- ScZrRh2 (Fm-3m), (110)-oriented surface, film 11.4 angstroms in thickness: HSEsol (remark: doubtful: it includes the strain energy of another functional's geometry) surface energy σ 1.6 J/m^2